LDA predicts that AlGa (Cmcm) (on the lattice of AlSb) has a lowest optical phonon frequency at Γ (imaginary shown as negative) of -45.78 cm⁻¹.

r2SCAN gives Li10SiP2Se12 (P4_2mc, tetragonal) (+0.5% strain applied along the [100] axis) a cell volume per atom of 23 A^3/atom.